DFT results

* BCrMo (Pmma): r2SCAN meta-GGA molybdenum 4d occupation number per atom 5.1, molybdenum 4d band centre (filled states only, Fermi level at zero) -3.44 eV, chromium 3d occupation number per atom 5.1, chromium 3d band centre (filled states only, Fermi level at zero) -2.34 eV, boron 2p occupation number per atom 2.5, boron 2p band centre (filled states only, Fermi level at zero) -4.29 eV
* Au3LaZn4 (P4/mmm): r2SCAN meta-GGA zinc 3d occupation number per atom 10, zinc 3d band centre (filled states only, Fermi level at zero) -7.48 eV
* CaMg2NpO6 (R3): r2SCAN+U neptunium 6d occupation number per atom 1.7, centroid of the occupied Np 6d PDOS (E_VBM = 0) -3.26 eV, neptunium 5f occupation number per atom 3.5, centroid of the occupied Np 5f PDOS (E_VBM = 0) -1.23 eV, oxygen 2p occupation number per atom 5.0, centroid of the occupied O 2p PDOS (E_VBM = 0) -1.86 eV
* C6Ta5Ti (C2/m): r2SCAN meta-GGA titanium 3d occupation number per atom 2.7, titanium 3d band centre (filled states only, Fermi level at zero) -3.96 eV, tantalum 5d occupation number per atom 3.7, carbon 2p occupation number per atom 3.4, carbon 2p band centre (filled states only, Fermi level at zero) -4.78 eV
* CCuNa2O7S (P21/m): r2SCAN+U copper 3d occupation number per atom 9.3, centroid of the occupied Cu 3d PDOS (E_VBM = 0) -3.00 eV, carbon 2p occupation number per atom 1.4, centroid of the occupied C 2p PDOS (E_VBM = 0) -6.00 eV, sulfur 3p occupation number per atom 1.2, centroid of the occupied S 3p PDOS (E_VBM = 0) -6.95 eV
* hafnium(IV) sulfide (Fd-3m): r2SCAN meta-GGA hafnium 5d occupation number per atom 2.6, sulfur 3p occupation number per atom 4.6, centroid of the occupied S 3p PDOS (E_VBM = 0) -2.32 eV
* CaSn5 (Cmmm): r2SCAN meta-GGA tin 5s occupation number per atom 1.6, tin 5s band centre (filled states only, Fermi level at zero) -6.86 eV, tin 5p occupation number per atom 2.6, tin 5p band centre (filled states only, Fermi level at zero) -2.79 eV
* Ac3Rb4S8Sc (R-3m): r2SCAN+rVV10 sulfur 3p occupation number per atom 4.9, centroid of the occupied S 3p PDOS (E_VBM = 0) -1.04 eV
* C5H16ClN2O4PPd (P-1): r2SCAN+rVV10 nitrogen 2p occupation number per atom 3.8, centroid of the occupied N 2p PDOS (E_VBM = 0) -6.25 eV, hydrogen 1s occupation number per atom 0.6, centroid of the occupied H 1s PDOS (E_VBM = 0) -5.79 eV, palladium 4d occupation number per atom 8.7, centroid of the occupied Pd 4d PDOS (E_VBM = 0) -1.77 eV
* BaSrPuN3 (C2/c): r2SCAN meta-GGA barium 5p occupation number per atom 5.9, centroid of the occupied Ba 5p PDOS (E_VBM = 0) -13.37 eV, plutonium 6d occupation number per atom 2.1, centroid of the occupied Pu 6d PDOS (E_VBM = 0) -2.85 eV, plutonium 5f occupation number per atom 5.0, centroid of the occupied Pu 5f PDOS (E_VBM = 0) -1.36 eV
* Sc3YZn8 (P3m1): r2SCAN meta-GGA yttrium 4d occupation number per atom 2.9, yttrium 4d band centre (filled states only, Fermi level at zero) -2.06 eV, scandium 3d occupation number per atom 2.1, scandium 3d band centre (filled states only, Fermi level at zero) -1.51 eV, zinc 3d occupation number per atom 9.9, zinc 3d band centre (filled states only, Fermi level at zero) -7.43 eV
* CoFe14Zn (Cmmm): r2SCAN meta-GGA iron 3d occupation number per atom 6.8, iron 3d band centre (filled states only, Fermi level at zero) -2.37 eV, cobalt 3d occupation number per atom 7.8, cobalt 3d band centre (filled states only, Fermi level at zero) -2.58 eV, zinc 3d occupation number per atom 9.9, zinc 3d band centre (filled states only, Fermi level at zero) -7.48 eV
* Al2Ba3Sn2 (Immm): r2SCAN meta-GGA tin 5p occupation number per atom 3.7, tin 5p band centre (filled states only, Fermi level at zero) -1.73 eV
* F5InZr (P21/c): r2SCAN meta-GGA fluorine 2p occupation number per atom 5.5, centroid of the occupied F 2p PDOS (E_VBM = 0) -4.36 eV
* Ge2Rh3Y (P63/mmc): r2SCAN meta-GGA germanium 4p occupation number per atom 2.7, germanium 4p band centre (filled states only, Fermi level at zero) -3.87 eV
* NNb2O5Y (P1): r2SCAN meta-GGA yttrium 4d occupation number per atom 1.1, centroid of the occupied Y 4d PDOS (E_VBM = 0) -3.54 eV, niobium 4d occupation number per atom 2.6, centroid of the occupied Nb 4d PDOS (E_VBM = 0) -4.13 eV, oxygen 2p occupation number per atom 4.9, centroid of the occupied O 2p PDOS (E_VBM = 0) -3.24 eV